compound	symmetry	system	theory	remark	result
a-InGaZnO₄ cooled at a rate of 270 × 10¹² K/s	-	In atom (neighbours O at 2.07, 2.10, 2.16 and 2.17 Å; H at 1.78 Å; nearest metal Zn at 3.14 Å; 1.78 Å from the defect) at an O vacancy holding one H (charge +1; as H on metal; the missing O was bonded to 2 In, 1 Ga and 1 Zn; nearest metals In at 2.0 Å, Zn at 2.2 Å, In at 2.8 Å, Ga at 3.3 Å and Ga at 3.5 Å)	HSE06 ΔSCF on r²SCAN geometries	not checked against measurements; a learned potential made the glass; includes a lasting rearrangement of the glass; without the cell's charged background, about 0.2 eV higher per unit of positive charge	In 3d chemical shift in binding energy, referenced to the average of all In sites in the defect-free film 0.01 eV
substitutional F on the O site in amorphous In-Zn-O (In:Zn = 1:3)	-	mean of the values at the individual sites	DD-PBE0	a learned potential made the glass; not checked against measurements; the sites that gave a value needn't be typical	O vacancy filling energy relative to ½F₂ (q = 0 empty, q = +1 filled, EF at the CBM, negative if exothermic) -4.29 eV; O vacancy filling energy relative to ½F₂ (q = +2 empty, q = +1 filled, EF at the CBM, negative if exothermic) -4.45 eV
elemental silicon-I	-	Cᵢ, charge state +1, 1 unpaired electron, free-carrier scattering neglected, defect concentration 1 × 10²⁰ cm⁻³	r²SCAN + T-matrix and Boltzmann transport	this method missed its lab check on dopants that give free carriers; leaves out scattering by the defect's spin or reorientation	kL (T = 200 K) 113 W/(m·K); kL (T = 400 K) 61.9 W/(m·K); kL (T = 600 K) 43.7 W/(m·K)
gas-phase dissociative ionization e⁻ + BHMeCl → BMeCl⁺ + H + 2 e⁻	-	-	ωB97M-V//ωB97X-D3(BJ)	not checked against measurements	thermochemical threshold Eth(0 K) 11.01 eV
sinoite (disilicon dinitride oxide)	-	N_O, lowest formation energy configuration for each q	HSE06	the supercell may bias an open shell's anisotropy; not checked against measurements	Fermi level above EV at which the stable charge state changes between +1 and 0, for a hydrostatic volume change of -1.5% 0.295 eV; Fermi level above EV at which the stable charge state changes between +1 and 0, for a hydrostatic volume change of +1.5% 0.272 eV; (+1/0) charge transition level above the VBM at -2% biaxial strain in the (001) plane 0.394 eV; (+1/0) charge transition level above the VBM at +2% biaxial strain in the (001) plane 0.255 eV; ε(+1/0) − E_VBM under [100] uniaxial stress at -1% strain 0.321 eV; ε(+1/0) − E_VBM under [100] uniaxial stress at +1% strain 0.237 eV
isolated neutral Si–Xe atom pair	-	lowest-energy electronic state found	scalar-relativistic r²SCAN	-	highest occupied molecular orbital energy at a separation of 0.6 Å -3.33 eV; highest occupied molecular orbital energy at a separation of 0.7 Å -3.12 eV; highest occupied molecular orbital energy at a separation of 0.8 Å -3.16 eV; highest occupied molecular orbital energy at a separation of 0.9 Å -3.68 eV; highest occupied molecular orbital energy at a separation of 1 Å -3.58 eV; highest occupied molecular orbital energy at a separation of 1.1 Å -3.54 eV
the aqueous cleavage of the Si-O bond of Si(OSiH3)3-OH (a cluster model of SiO2) by HO2⁻ (keeping its O-O bond)	-	3 further explicit waters, etchant at 1 mol/L, associative path	PBE0-D3(BJ)/SMD//B3LYP-D4	this method missed its lab check	free energy of activation ΔG_act (25 °C, max. rise from reactants or any prior minimum) 79.5 kJ/mol; log10(k_Eyring/s⁻¹) per bond at 25 °C with 1 mol/L etchant -1.1
gaseous CoBr3	-	name: cobalt tribromide	PBE0-D3(BJ)//ωB97X-D3(BJ)	not checked against measurements	ionization energy without geometry relaxation 10.11 eV; adiabatic ionisation energy to the rearranged cation 9.80 eV; AEA 4.29 eV
amorphous ternary oxide containing gallium and zinc in a mole ratio of 1 to 2	-	Zn atom (bonded to 4 O; 3.48 Å from the defect) at an O vacancy holding one H (charge -1; as H on metal; the missing O was bonded to 4 Zn; nearest metals Zn at 1.6 Å, Zn at 1.8 Å, Zn at 1.9 Å, Zn at 2.1 Å and Zn at 2.9 Å)	r2SCAN	such values missed their lab check; a learned potential made the glass; it may ionize in a larger cell; metals trap two of the electrons, and in HSE06 such forms are almost never as stable as charge +1	C_Q(⁶⁷Zn) 9.2 MHz; EFG asymmetry parameter η 0.53
*AlCl₃I → *AlCl₂I + *Cl on theta-CuAl₂(001) (Al-terminated)	-	-	RPBE//rev-vdW-DF2	this method puts whole depositions too far uphill	ΔE of reaction with adsorbates at infinite separation -0.33 eV
adsorbed H atom on the bare (0001) surface of titanium	-	coverage of 0.84 × 10¹⁴ cm⁻²	r²SCAN+rVV10	the slab's magnetism is unchecked; the slab's magnetism is probably much exaggerated; some Bader basins are ill defined	adsorbate charge state from Bader charge analysis (net charge, electron gain negative) -0.71 e
isolated Xe atom on a suspended pristine bilayer of hexagonal SiO₂	-	at its physisorption site	r²SCAN+rVV10	-	distance d from the membrane midplane 4.93 Å; QTAIM charge of Xe 0.01 e; distance from the guest Xe to the nearest O atom in the sheet 3.80 Å; greatest distance by which a membrane atom is displaced 0.05 Å; total magnetization 0.00 μB
the reaction SiH4* + F* → SiH3* + HF* on Si-terminated TaSi2(10-12)	-	-	rev-vdW-DF2	this method missed its lab check; the surface itself rearranges; the barrier may be far too high, as the path may not begin at the reactant's lowest pose	activation barrier from reactants adsorbed at infinite separation 1.59 eV
bare α-Al2O3(0001)	-	surface Al atom (bonded to 3 O, and to N of the adsorbate; 0.3 Å above the adsorbate-free surface's top heavy atom) beside intact adsorbed HNMe2, coverage 0.73 per nm²	r²SCAN on r²SCAN+rVV10 geometries	-	net Bader charge of the aluminum atom in the ground state 2.46 e; atoms-in-molecules (AIM) charge on Al with the core vacancy present and its charge counted 2.94 e
amorphous In-Ga-Zn oxide (In:Ga:Zn = 2:1:1)	-	nearest metal to an H on metal at interstitial H (charge -1)	HSE06 on r²SCAN geometries	such values missed their lab check; a learned potential made the glass; some sites include a lasting rearrangement of the glass; most sites probably have a lower form	mean absolute ⁶⁷Zn NQCC (C_Q) across 10 sites where that atom is Zn 20.3 MHz; min abs(C_Q) of ⁶⁷Zn over 10 sites where the atom is Zn 9.5 MHz; largest absolute ⁶⁷Zn quadrupole coupling constant C_Q among 10 sites occupied by Zn 31.9 MHz; standard deviation (1σ) of the magnitude of the ⁶⁷Zn quadrupolar coupling constant C_Q over 10 Zn sites 7.9 MHz; mean absolute ⁷¹Ga quadrupolar coupling constant C_Q over 7 sites where that atom is Ga 16.7 MHz; smallest magnitude of the ⁷¹Ga quadrupole coupling constant C_Q over 7 sites where the metal is Ga 2.9 MHz
bare molybdenum(110)	-	reaction Ru(EtCp)2 → C14H17Ru* + H* (by C-H scission; Ru(EtCp)2 = bis(ethylcyclopentadienyl)ruthenium) at a full inhibitor layer of butanal (bound by butanal → C4H7O* + ½ H2; 5.9 per nm²), 1.54 nm² surface unit cell, gas-phase pressure of 10 Pa	transition-state theory on optB88-vdW//r²SCAN+rVV10	not checked against measurements; a higher saddle may lie on the way; the inhibitors move aside, over an unknown barrier; with estimated vibrations	Arrhenius activation energy of the reaction from the adsorbed state at 250 °C 2.87 eV; base-10 logarithm of the unimolecular rate constant from the adsorbed state in s⁻¹ at 250 °C -14.8; log10(k_rev/s⁻¹) at 250 °C 7.4; log10 of the reaction probability per impingement at T = 250 °C -26.6
β-Si₃N₄(10-10) slab capped with 4.5 NH₂/nm² and 4.5 NH/nm²	-	etch step (*N)3Si(NH2) + HF(g) → (*N)2SiF(NH2) + *NH (HF breaking the Si-N back bond, with a neighbouring group of the surface as the proton's relay), simulation box with 1.32 nm² in-plane area	r²SCAN+rVV10	charges from the smooth valence density	Bader charge summed over all atoms from the incoming gas in the adsorbed-product configuration -0.44 e
the reaction SiHCl* → SiH* + Cl* on Si-terminated HfSi(210) (axes b < c < a)	-	-	harmonic transition-state theory on optB88-vdW//rev-vdW-DF2	the same calculation in rev-vdW-DF2 missed its lab check on barriers	log10(k1/s⁻¹), forward step, T = 200 °C 12.0; log10(k1/s⁻¹), forward step, T = 300 °C 12.1; log10(k1/s⁻¹), forward step, T = 400 °C 12.2; log10 kb (s⁻¹ per site, unit coverages) at 300 °C 10.0
the gas-phase dissociative ionization e⁻ + C5F10O → (CF3)2CFC(O)CF2⁺ + F + 2 e⁻	-	parent molecule: perfluoro(3-methyl-2-butanone)	PBE0-D3(BJ)//ωB97X-D3(BJ)	-	thermochemical threshold Eth(0 K) 13.98 eV
TiI₄ adsorbed on the Ti-precovered Si-terminated C54-TiSi₂(111) surface (17.6 Ti/nm²)	-	slab area 1.36 × 10⁻¹⁴ cm² per cell	rev-vdW-DF2	an adsorbed state may be short-lived; it may split as it lands	minimum Ti(ads)-Ti(surf) bond distance 2.69 Å; d(I_ads–Ti_surf), shortest 2.73 Å; largest Ti-I bond length inside the adsorbate 3.02 Å
bare W(100) slab	-	one impact of a neutral 25 eV He atom, 0° off-normal, 0 K slab, initial line of flight 1.36 Å from W in the top layer and 1.23 Å from W at z = 1.5 Å, depth z positive into the slab from the outermost host atom	r²SCAN molecular dynamics	one trajectory, not a mean	distance between the projectile and the closest atom at time 0.4 fs 3.50 Å; distance between the projectile and the closest atom at time 2.2 fs 2.91 Å; distance between the projectile and the closest atom at time 4.1 fs 2.35 Å; distance between the projectile and the closest atom at time 6 fs 1.86 Å; distance between the projectile and the closest atom at time 8 fs 1.50 Å; distance between the projectile and the closest atom at time 10 fs 1.46 Å
thermal ALD of RuAl on Al-terminated RuAl(100) from [RuCl2(CO)3]2, then Al(CH3CH(CH2)CH3)3	-	doses: 10 Pa for 2 s then 100 Pa for 10 s, with 5 s purges	a mean-field microkinetic model on r²SCAN+rVV10//rev-vdW-DF2 (worse than guessing on published processes)	this model missed its lab check; growth from the precursor alone may be false; the model has no sink for the precursor's carbon, so any that stays limits growth; no growth of RuAl, with solid C favoured; that may be false, as this functional puts deposition too far uphill; the co-reactant alone keeps depositing its own metal	net Al atom uptake per ALD cycle at 100 °C 0.00 atoms/nm²; net Ru atom uptake per ALD cycle at 100 °C 0.00 atoms/nm²; net Al atom uptake per ALD cycle at 200 °C 0.00 atoms/nm²; net Ru atom uptake per ALD cycle at 200 °C 0.00 atoms/nm²; net Al atom uptake per ALD cycle at 300 °C 0.00 atoms/nm²; net Ru atom uptake per ALD cycle at 300 °C 0.00 atoms/nm²
vacant O site near the junction of Si₄O₅N₂ with the (001) surface of Si	-	0.3 Å into the amorphous Si4O5N2 from interface 1, total charge 0, reaction: Si-Si + H2O → Si-OH + H-Si	RPBE	one path at one site in one model; an end point may not be fully relaxed; the path dips below its end; not checked against measurements	EFS − E(site⁰) − E(H₂O, gas) 1.44 eV
hydroxylated rutile SnO2(110), with 4.7 terminal OH and 4.7 bridging OH per nm², after adsorbing 6.2 HF per nm²	-	reaction HF(g) → HF(surface, split or whole), periodic surface cell, 1.29 nm² in area	HSE06//r²SCAN+rVV10	not checked against measurements; sensitive to the slab's thickness	mean reaction energy between zero coverage and this coverage -0.87 eV; mean energy of reaction for raising the coverage from 4.7 per nm² to this value -0.59 eV
dissociation of adsorbed cyclo[CH(CH₃)CH₂CH₂CH₂CH₂] into cyclo[C(CH₃)CH₂CH₂CH₂CH₂]* and H* on Rh(211)	-	-	RPBE//rev-vdW-DF2	-	transition-state energy referenced to the vapour-phase reactant 1.01 eV
substitutional defect C_Se in an unsupported GaSe sheet one monolayer thick	-	-	HSE06	such sites, shapes and spins missed their lab check	total spin magnetisation (q = -2) 0.0 μB; d_min(C–Ga) in charge state -2 1.93 Å; Bader charge on C (q = -2) -1.44 e
freestanding (-101)-oriented monoclinic ZrO₂ (P21/c) thin film with a thickness of 8 cation layers	-	3 H₂O adsorbed on each surface per 35 Å² cell	r²SCAN+rVV10	not checked against measurements	mean cation–OH bond distance for 3-fold coordinated OH at the surface 2.32 Å; average Bader charge on surface OH groups coordinated to 3 metal atoms -0.71 e; average bond length of surface H₂O bonded to 1 metal atom 2.29 Å; net Bader charge averaged over surface H₂O units each bonded to 1 metal ion -0.02 e
solid Ga(PEt3)Cl3	-	molecular solid, space group: P21/c, formula units per primitive cell: 4	rev-vdW-DF2	-	density 1.602 g cm⁻³; length of the crystallographic unique axis 12.714 Å
Zr-substitutional Mn in freestanding ML 1T-ZrS₂	-	-	dielectric-dependent range-separated hybrid r²SCAN	the defect holds the carrier little better than the perfect sheet does; such values missed their lab check	(+2/0) defect level above the top of the valence band 0.42 eV; (+2/0) defect level below the bottom of the conduction band 2.44 eV; (+2/0) transition level referenced to vacuum -7.08 eV
Ta₂Te₃	C2/m, No. 12	r2SCAN-relaxed structure, b < c < a	r²SCAN + Boltzmann transport with a constant mean free path	not checked against measurements; without dispersion, so weakly bound layers or chains may lie too far apart	relative resistivity change in a transverse magnetic field (orbital effect, averaged over three axes, B times mean free path of 100 T nm) 1.5 %; relative resistivity change in a transverse magnetic field (orbital effect, averaged over three axes, B times mean free path of 1000 T nm) 51 %; longitudinal orbital MR ratio [ρ(B) − ρ(0)]/ρ(0) at Bℓ = 100 T nm, three-axis mean 0.69 %; longitudinal orbital MR ratio [ρ(B) − ρ(0)]/ρ(0) at Bℓ = 1000 T nm, three-axis mean 19 %
Si-Si bond-breaking attack of OH⁻(aq) on the SiH₂F-SiH₃ cluster model of silicon	-	3 added explicit waters, c(etchant) = 1 mol/L, along the associative path	LC-ωPBE-D3(BJ)/SMD//B3LYP-D4	this method missed its lab check; the change with temperature is unreliable; rough, as its top isn't a saddle	log10(k_Eyring/s⁻¹) per bond at 80 °C with 1 mol/L etchant 5.6
bare copper(111)	-	reaction HfCp(NMe2)3 → C11H22HfN3* + H* (by C-H scission; HfCp(NMe2)3 = (cyclopentadienyl)tris(dimethylamido)hafnium) at a full inhibitor layer of 1,3-dimethylimidazol-2-ylidene (bound by IMe → C5H7N2* + ½ H2; 3.4 per nm²), less one molecule per cell,, 1.48 nm² surface unit cell, gas-phase pressure of 10 Pa	transition-state theory on rev-vdW-DF2//r²SCAN+rVV10	not checked against measurements; a higher saddle may lie on the way; an unconfirmed saddle; the inhibitors move aside, over an unknown barrier; with estimated vibrations	Arrhenius activation energy of the reaction from the adsorbed state at 250 °C 1.61 eV; base-10 logarithm of the unimolecular rate constant from the adsorbed state in s⁻¹ at 250 °C -2.8; log10 of the reaction probability per impingement at T = 250 °C -15.6